Calculated properties

## Y3Bi13O24 [R3], (11-20) surface
r²SCAN results
remark: perhaps lowered by a distortion
surface energy γ: 0.5 J/m²

## AgVWO6 [P-1], (10-2)-oriented surface
r²SCAN results
surface energy γ: 0.4 J/m²

## NaV3N4 [P-3m1], (01-13)-oriented surface
r²SCAN results
surface energy γ: 1.0 J/m²

## Ti2MnCo3 [R-3m], (11-20)-oriented surface
r²SCAN results
surface energy γ: 2.5 J/m²